Simulation summary

Compound & Case & Theory & Remark & Result \\
\hline
the reaction Ir(C2H4)2(acac)* → Ir(CH3C(O)CC(CH3)O)(C2H4)2* + H* on Ir(111) precovered with 2.5 acac per nm² & 1.61 nm² cell, acac: acetylacetonate & harmonic transition-state theory on RPBE//rev-vdW-DF2 & the barrier may be far too high, as the path may not begin at the reactant's lowest pose; any barrier to entering the layer is left out; may be too fast, as any rise to the separated fragments isn't counted & decadic logarithm of the reactive sticking coefficient at 300 °C in the absence of blocking by the layer -52.1 \\
reaction (CH3)2NNH2* → N(CH3)2* + NH2* on Ru(0001) precovered with 1.3 hfac per nm² & 1.59 nm² cell, hfac: hexafluoroacetylacetonate & harmonic transition-state theory on optB88-vdW//rev-vdW-DF2 & the same calculation in rev-vdW-DF2 missed its lab check on clean surfaces' barriers; any barrier to entering the layer is left out; may be too fast, as any rise to the separated fragments isn't counted & decadic logarithm of the reactive sticking coefficient at 300 °C in the absence of blocking by the layer 0.0 \\
decomposition of surface-bound MoO$_2$F$_2$ to surface-bound MoO$_2$F and F on Mo(110) with 14.3 coadsorbed Al atoms per nm² & 1.12 nm² cell & harmonic transition-state theory on RPBE//rev-vdW-DF2 & may be too fast, as any rise to the separated fragments isn't counted & log10 of the probability of reaction per surface impingement from the gas at 300 °C 0.0 \\